Computed values

Formula; Space group; System; Method; Electronic density of states near the Fermi level (within about 0.2 eV) [states/eV per atom]
SnCd4STe4; R3m; on the lattice of SnGe4STe4; revTPSS; 0.205
Ca₂CdH₆; I4/mmm; -; AM05; 0.019